{"formula": "In2Al4N3Sb3", "sg": "P3m1, no. 156", "case": "pressurized to 2 GPa", "xc": "r²SCAN+rVV10", "lattice constant a [Å]": 3.190, "lattice constant c [Å]": 24.65, "density [g/cm³]": 5.692, "mean distance to the nearest neighbour [Å]": 2.258, "shortest distance from Sb to its first shell of neighbours [Å]": 2.801, "longest distance from Sb to its first shell of neighbours [Å]": 3.190}
{"formula": "TiNbAlC", "sg": "P-3m1, no. 164", "case": "biaxial ε_∥ = +1.5%, (0001) plane", "xc": "DFT-PBE", "lattice constant a [Å]": 3.138, "lattice constant c [Å]": 13.75, "density [g/cm³]": 5.092, "mean distance to the nearest neighbour [Å]": 2.344, "shortest distance from Nb to its first shell of neighbours [Å]": 2.188, "longest distance from Nb to its first shell of neighbours [Å]": 2.188}
{"formula": "tantala", "sg": "C2/m, no. 12", "case": "biaxial ε_∥ = -1.5%, (001) plane", "xc": "DFT (LDA)", "lattice constant a [Å]": 6.968, "lattice constant b [Å]": 7.432, "lattice constant c [Å]": 3.816, "density [g/cm³]": 8.092, "mean distance to the nearest neighbour [Å]": 1.902, "shortest distance from Ta to its first shell of neighbours [Å]": 1.880, "experiment": "unstrained Ta2O5 (α, orthorhombic (low)): density = 8.3 g/cm³"}
{"formula": "Ni3Mn2O7", "sg": "Cmc2_1, no. 36", "xc": "PBE+U", "lattice constant a [Å]": 17.27, "lattice constant b [Å]": 5.549, "lattice constant c [Å]": 5.490}
{"formula": "MnCuInAl", "sg": "P4mm, no. 99", "xc": "DFT-PBE", "lattice constant a [Å]": 2.976, "lattice constant c [Å]": 6.895, "density [g/cm³]": 7.077, "mean distance to the nearest neighbour [Å]": 2.652}
{"formula": "TaNb2VO10", "sg": "Amm2, no. 38", "xc": "DFT-PBEsol", "lattice constant a [Å]": 7.010, "lattice constant b [Å]": 7.027, "lattice constant c [Å]": 9.256, "density [g/cm³]": 4.208, "mean distance to the nearest neighbour [Å]": 1.813, "shortest distance from O to its first shell of neighbours [Å]": 1.720}
{"formula": "spinel cadmium indium selenide", "case": "+2.4% strain applied along the [111] axis", "xc": "DFT-PBE", "lattice constant a [Å]": 11.62, "density [g/cm³]": 5.570, "mean distance to the nearest neighbour [Å]": 2.733, "shortest distance from In to its first shell of neighbours [Å]": 2.790, "longest distance from In to its first shell of neighbours [Å]": 2.801, "mean transverse strain [%]": -0.604, "experiment": "unstrained CdIn2Se4 (tetragonal pseudocubic, P-42m): density = 5.54 g/cm³"}
{"formula": "Bi7As3", "sg": "Cm, no. 8", "case": "biaxial ε_∥ = -3%, (010) plane", "xc": "DFT-PBE", "lattice constant a [Å]": 8.162, "lattice constant b [Å]": 4.432, "lattice constant c [Å]": 17.40, "density [g/cm³]": 8.945, "mean distance to the nearest neighbour [Å]": 2.860, "shortest distance from Bi to its first shell of neighbours [Å]": 2.792}
{"formula": "Sr3NbTi2O9", "sg": "P4/mmm, no. 123", "case": "biaxial ε_∥ = -3%, (001) plane", "xc": "DFT-PBE", "lattice constant a [Å]": 3.868, "lattice constant c [Å]": 12.19, "density [g/cm³]": 5.420, "mean distance to the nearest neighbour [Å]": 2.105, "shortest distance from Nb to its first shell of neighbours [Å]": 1.934, "longest distance from Nb to its first shell of neighbours [Å]": 2.037}
{"formula": "SnGe2Se3", "sg": "Cm, no. 8", "xc": "DFT-PBE", "lattice constant a [Å]": 18.05, "lattice constant b [Å]": 4.066, "lattice constant c [Å]": 4.234, "density [g/cm³]": 5.449, "mean distance to the nearest neighbour [Å]": 2.692, "β of the conventional cell [°]": 100.9}
{"formula": "Hg2SSe", "sg": "Cm", "case": "-1.2% biaxial strain in the (001) plane", "xc": "DFT-PBEsol", "lattice constant a [Å]": 15.54, "lattice constant b [Å]": 4.204, "lattice constant c [Å]": 7.437, "density [g/cm³]": 7.868, "mean distance to the nearest neighbour [Å]": 2.574, "shortest distance from Se to its first shell of neighbours [Å]": 2.635}
{"formula": "ScHfZr3AlN2", "sg": "P3m1, no. 156", "xc": "DFT-PBEsol", "lattice constant a [Å]": 3.226, "lattice constant c [Å]": 14.92, "density [g/cm³]": 6.818, "mean distance to the nearest neighbour [Å]": 2.453}